Simulation summary

NaCl [Fm-3m, cubic], in tension along [110], other stresses relaxed by DFT-r2SCAN => strain energy (at 15% tensile strain) 48.6 meV/atom, strain energy (at 17.5% tensile strain) 63.4 meV/atom, strain energy (at 18.1% tensile strain) 67.2 meV/atom, strain energy (at 18.8% tensile strain) 71.2 meV/atom, strain energy (at 20% tensile strain) 79.3 meV/atom
CdS [F-43m], in shear on (111) along [11-2], other stresses relaxed by DFT-r2SCAN => strain energy (at 21% shear strain) 30.8 meV/atom, strain energy (at 24.5% shear strain) 39.9 meV/atom, strain energy (at 28% shear strain) 49.6 meV/atom, strain energy (at 31.5% shear strain) 60.1 meV/atom, strain energy (at 35% shear strain) 71.0 meV/atom, strain energy (at 38.5% shear strain) 82.4 meV/atom
NiAl3 [Pnma], cementite-type structure, axes c < a < b, in shear on (110) along [001], other stresses relaxed by DFT-r2SCAN => strain energy (at 13.1% shear strain) 56.3 meV/atom
BaF2 [Fm-3m], fluorite-type structure, in shear on (001) along [110], other stresses relaxed by DFT-r2SCAN (remark: past the first instability in r2SCAN) => strain energy (at 24.5% shear strain) 88.6 meV/atom, strain energy (at 28% shear strain) 111.5 meV/atom, strain energy (at 31.5% shear strain) 134.3 meV/atom